Computed values

a vacant Ge site near the interface between a SiO2 layer and the underlying Si0.75Ge0.25(110) held at the in-plane lattice constant of Si (in the Si0.75Ge0.25, 2.9 Å away from interface 1, site bonded to 1 germanium and 3 silicon atoms) was studied in HSE06 (remark: one site in one model; one charge is only metastable; the defect moves or rebonds away from this site; a nearby site is lower; a lower state of another sort isn't counted; not converged with the cell's size; this method missed its lab check), where its (+2/+1) charge transition level above the VBM of Si0.75Ge0.25 equals -0.11 eV, its depth of the (+2/+1) level below the Si0.75Ge0.25 conduction band minimum equals 1.01 eV, its (+2/+1) charge transition level above the a-SiO2 VBM equals 3.70 eV and its depth of the (+2/+1) defect level below the conduction band edge of amorphous SiO2 equals 3.77 eV.

a Ge vacancy near the interface of HfO2/SiO2 on Si0.75Ge0.25(001) strained to Si (7.3 Å into the Si0.75Ge0.25 from interface 4, the lower (001) face of Si0.75Ge0.25 against SiO2, at a site bonded to 1 Ge + 3 Si) was studied in HSE06 (remark: one site in one model; the defect moves or rebonds away from this site; not converged with the cell's size; this method missed its lab check), where its (-1/-2) charge transition level above the VBM of Si0.75Ge0.25 equals 0.59 eV, its depth of the (-1/-2) level below the Si0.75Ge0.25 conduction band minimum equals 0.32 eV, its (-1/-2) charge transition level above the a-HfO2 VBM equals 4.06 eV, its depth of the (-1/-2) defect level below the conduction band edge of amorphous HfO2 equals 1.49 eV, its (-1/-2) charge transition level above the a-SiO2 VBM equals 4.63 eV and its depth of the (-1/-2) defect level below the conduction band edge of amorphous SiO2 equals 2.84 eV.